Calculations on a vacuum-separated ZrO<sub>2</sub> (111) slab containing 5 cation planes and constructed from the non-centrosymmetric orthorhombic structure (space group Pca2_1) ([001] polar axis, nitrogen replacing surface oxygen, 1 × (2 N for 3 O) per face per 46 Å²) with one-shot HSE06 on r²SCAN+rVV10 orbitals and geometries (remark: not checked against measurements) yield a change in ionization potential relative to the bare film (from the bulk VBM, averaged over both surfaces) of -0.93 eV.